Ti2CSe2 [#139] (in the Ti2CS2 lattice) was studied in r²SCAN+rVV10, where its min. optical phonon freq. at Γ (imag. as negative) equals 153.2 cm^-1.

AgCuAl2 [R3m] (+1% biaxial strain in the (11-20) plane) was studied in PBE, where its (11-20) out-of-plane strain equals -0.854 %.

Within PBEsol, CO2 [#180] is found to have a min. optical phonon freq. at Γ (imag. as negative) of -245.3 cm^-1, a ⟨ε_∞⟩ of 3.330, an isotropically averaged refractive index n(λ → ∞) of 1.825 and a refractive index difference n_e − n_o of 0.000. Experimentally, CO2 (cubic) has a refractive index of 1.4 (at 589 nm, solid CO2).

Within CHGNet 0.3.0 (machine-learned potential), RuWO5 [#38] (remark: without LO-TO splitting) is found to have a highest Γ-point phonon frequency of 738 cm^-1.